Computed values

Task: estimate the r2SCAN+rVV10 result for B2TeS2 (R-3m).
Answer: ΔHf -0.3 eV atom⁻¹

Q: What does r²SCAN give for Ta7B2 (C2/m)?
A: The ΔHf is -0.3 eV atom⁻¹.

Q: What does r²SCAN give for Ca3FeO5 (P63/mmc)?
A: The ΔHf is -2.6 eV atom⁻¹.

Task: estimate the r²SCAN result for BaCaPd2O5 (Aem2).
Answer: ΔHf -1.7 eV atom⁻¹

Q: What does r2SCAN+rVV10 give for GeP4Si2 (P-42m)?
A: The ΔHf is -0.1 eV atom⁻¹.

Q: What does r2SCAN+rVV10 give for HoMnPS (P4/nmm)?
A: The ΔHf is -1.4 eV atom⁻¹.

Task: estimate the r²SCAN result for Ge3LiMgN5 (P21/c) (no spin).
Answer: ΔHf -0.5 eV atom⁻¹

Task: estimate the r²SCAN result for GeN4Zr2 (Pmma).
Answer: ΔHf -1.2 eV atom⁻¹

Q: What does r²SCAN give for AgGa2Pd (Pmc21)?
A: The ΔHf is -0.3 eV atom⁻¹.

Task: estimate the r2SCAN+U result for Mg6Mo2O9 (P-1).
Answer: ΔHf -2.7 eV atom⁻¹

Q: What does r²SCAN give for N2SnSr (R-3m)?
A: The ΔHf is -0.4 eV atom⁻¹.

Task: estimate the r²SCAN result for antimony tetroxide (Cc).
Answer: ΔHf -1.3 eV atom⁻¹
In the lab, Sb2O4 (phase not stated) shows a formation enthalpy of -907.5 kJ/mol (298 K).

Task: estimate the r2SCAN+rVV10 result for CdTe (Pm-3n).
Answer: ΔHf -0.4 eV atom⁻¹
Experimentally, CdTe (F-43m) has a formation enthalpy of -92.47 kJ/mol.

Task: estimate the r2SCAN+U result for FeO6Sc3 (Pcca).
Answer: ΔHf -3.4 eV atom⁻¹

Q: What does r²SCAN give for B3CoFe3 (Pmc21)?
A: The ΔHf is -0.2 eV atom⁻¹.

Task: estimate the r2SCAN+rVV10 result for BiMoO5Sm (P-1).
Answer: ΔHf -2.4 eV atom⁻¹